First-principles data

| Compound | Symmetry | System | Functional | Remark | Result |
|---|---|---|---|---|---|
| AcNi2As2 | I4/mmm | (109) surface, no spin | r2SCAN meta-GGA | - | workfunction 3.67 eV |
| NiAl5O9 | Cc | - | r²SCAN+U | the magnetic order is undecided | magnetic moment per atom 0.07 μB/atom |
| Na18Mg18RhSnBi16 | P4mm | - | r²SCAN+rVV10 | - | ΔH_f -0.46 eV/atom |
| LiY7Cu15TaO32 | P1 | - | r²SCAN+U | - | bulk elastic modulus 173 GPa |
| CsPd₉Te₄ | No. 140 | - | r2SCAN meta-GGA | - | ΔH_f -0.27 eV/atom |
| NaNb₆Ge₆Sb₆ | No. 139 | - | r²SCAN+rVV10 | - | ΔH_f -0.38 eV/atom |
| HgBeTe₂ | No. 122 | - | r²SCAN+rVV10 | - | calculated direct gap E_g^dir 1.48 eV |
| Rb₂Sr₈Te₉ | No. 166 | - | G0W0 with spin-orbit coupling | - | calculated bandgap 2.73 eV |
| GaVO4 | I-43d | - | r2SCAN meta-GGA | - | ΔH_f -2.29 eV/atom |
| Hf₉Ta₇N₂₄ | No. 3 | - | r2SCAN meta-GGA | - | ΔH_f -1.57 eV/atom |
| Ti₅Ru₂O₂ | No. 139 | - | r2SCAN meta-GGA | - | ρ_calc 6.97 g cm⁻³; cohesive energy E_c 6.26 eV/atom; electronic DOS g(E_F) 0.217 per eV per atom |
| Y₂Pt₅Ga₄ | No. 58 | He interstitial (Heᵢ) | r2SCAN meta-GGA | in a cell of 44 atoms | single-atom helium binding energy in the host -1.03 eV; effective volume of one added helium atom 3.0 Å³ |
| Ba₂Sr₃Sb₃ | No. 193 | face: (0 0 1) | r²SCAN+rVV10 | - | Wulff-shape surface energy Σγ_hkl A_hkl/ΣA_hkl 0.62 J/m²; dominant facet family's share of the equilibrium crystal shape (ECS) area 33 %; degree of flatness of the equilibrium particle shape 1.36; elongation of the equilibrium morphology 1; sphericity (Wulff construction) 0.96; energy of formation of a 5 nm nanocrystal -1.029 eV/atom |
| PbY8In7O24 | P-1 | - | r²SCANh | - | calculated bandgap 2.12 eV |
| Sr₂La₆O₉ | No. 166 | - | r2SCAN meta-GGA | - | ΔH_f -3.15 eV/atom |
| MoSiSb | No. 129 | - | r2SCAN meta-GGA | - | ΔH_f -0.11 eV/atom |